r²SCAN run on KAgTe2 in P4/nmm finished: net magnetic moment μ = 0.0 μB/atom
HSEsol run on K2TiS3 in Cmcm finished: net magnetic moment μ = 0.0 μB/atom
PBE run on Y2PtTe2 in P-3m1 finished: net magnetic moment μ = 0.0 μB/atom
r2SCAN+D3 run on MgF2·4H2O in I4/m finished: net magnetic moment μ = 0.0 μB/atom
r2SCAN+rVV10 run on Ba2FeP2 in Ibam (remark: the magnetic order is undecided) finished: net magnetic moment μ = 0.0 μB/atom
PBE run on ScNiAlSi in Cmc21 finished: net magnetic moment μ = 0.0 μB/atom
r2SCAN+rVV10 run on TlHgO in C2/m finished: net magnetic moment μ = 0.0 μB/atom
HSE06 run on LiZnP in F-43m finished: net magnetic moment μ = 0.0 μB/atom
r²SCAN run on BaIn2O2S2 in P-6m2 finished: net magnetic moment μ = 0.0 μB/atom
r²SCAN run on CsAgBr2 in Cmcm finished: net magnetic moment μ = 0.0 μB/atom
PBE run on Tm3NbO7 in Amm2 (remark: 4f moments left out) finished: net magnetic moment μ = 0.0 μB/atom
PBE run on LiB4N4 in P-6m2 finished: net magnetic moment μ = 0.0 μB/atom
r²SCAN run on EuSnP in P4/nmm finished: net magnetic moment μ = 2.2 μB/atom
optB86b-vdW run on calcium peroxide in P63/mmc finished: net magnetic moment μ = 0.0 μB/atom
r²SCAN run on Hf5TaSn2B in Amm2 finished: net magnetic moment μ = 0.0 μB/atom
PBE run on lithium chloride in P63/mmc finished: net magnetic moment μ = 0.0 μB/atom
r2SCAN+U run on RbCrCl3 in P3121 finished: net magnetic moment μ = 0.8 μB/atom
r2SCAN+rVV10 run on RbNa5As2 in P3m1 finished: net magnetic moment μ = 0.0 μB/atom
r2SCAN+rVV10 run on KCu3I4 in I222 finished: net magnetic moment μ = 0.0 μB/atom
r²SCAN run on Tm5Al3 in I4/mcm (remark: 4f moments left out) finished: net magnetic moment μ = 0.0 μB/atom
r2SCAN+D4 run on trifluorophosphine in P63mc finished: net magnetic moment μ = 0.0 μB/atom
PBE run on LiFeAs in P-62m finished: net magnetic moment μ = 0.0 μB/atom
r²SCAN run on RbRuO4 in I41/a finished: net magnetic moment μ = 0.0 μB/atom
r2SCAN+U run on Mn3O5 in C2/m (remark: the magnetic order is undecided) finished: net magnetic moment μ = 1.4 μB/atom